DFT results

Q: What does PET-OMAD-S (machine-learned potential) give for Mg3RhCu2 (P4/mmm, tetragonal)?
A: The C44 is 63.66 GPa, the Poisson's ratio (Voigt–Reuss–Hill average) is 0.289, the longitudinal wave velocity of the polycrystalline aggregate is 4.950 km/s, the transverse elastic wave velocity in the polycrystal is 2.699 km/s and the Debye temperature (elastic) is 363.9 K.

Task: estimate the PBEsol result for Hf3CN2 (Immm, orthorhombic).
Answer: lowest zone-center optical phonon frequency (negative if imaginary) 136.7 cm⁻¹, electron-phonon coupling constant λ 0.502 and 300 K electron mean free path 8.587 nm

Task: estimate the HSE06 result for TiVSn2O8 (Immm).
Answer: formation energy -2.26 eV per atom

Task: estimate the r²SCAN result for Ra3Sr3Te2O4 (P-1, triclinic) (remark: without LO-TO splitting).
Answer: ω_max(Γ) 430 cm⁻¹